Calculated properties

formula; space group; functional; formation energy [eV per atom]; measured
BiTlNa; Pnma, orthorhombic; r2SCAN+rVV10; -0.22; -
Tb4ZnSe3; I4/mmm; DFT-r2SCAN; -1.66; -
NbBa₂S₄; I4/mmm, tetragonal; DFT-r2SCAN; -1.93; -
Hf2Bi; C2/m; DFT-r2SCAN; -0.21; -
CuB₁₁S₁₂O₅₄; P1, triclinic; r2SCAN+rVV10; -1.70; -
Ta₂Cd₄O₉; P3̄c1, trigonal; DFT-HSE06; -1.99; -
Ca₂SiO₄; Fd3̄m, cubic; DFT-HSE06; -2.92; Ca2SiO4 (phase not stated): formation enthalpy -538.5 kcal/mol (298 K)
AuRh₂₄Co₂₃As₂₄; Pm, monoclinic; DFT-r2SCAN; -0.23; -
Ti2PtN; Cmcm; DFT-r2SCAN; -1.45; -
MgIrIn; Pmmm; DFT-r2SCAN; -0.39; -
NiLiPO₄; Cmcm, orthorhombic; r2SCAN+U; -2.26; -
HfTaSi; I4/mmm; r2SCAN+rVV10; -0.71; -